DFT results

polar orthorhombic (Pca21) ZrO2 with Gd on 6.25% of the cation sites and Nb on 6.25% of the cation sites, stress-free, one quasi-random Zr28Gd2Nb2O64 cell, uniform polarization reversal through the tetragonal structure
functional: r2SCAN+rVV10
remark: 4f levels left out
volume per cation at the transition state: 34.32 Å^3
calculated band gap Eg (at the transition state): 3.75 eV

the second intermediate in the aqueous cleavage of the Si-O bond of SiF2-O in the ring SiF2O(SiH2O)3 (a cluster model of SiO2) by F⁻, 3 further explicit waters, etchant at 1 mol/L, associative path; at this point: adduct
functional: B3LYP-D4/C-PCM
Si–O(leaving group) distance: 1.747 angstrom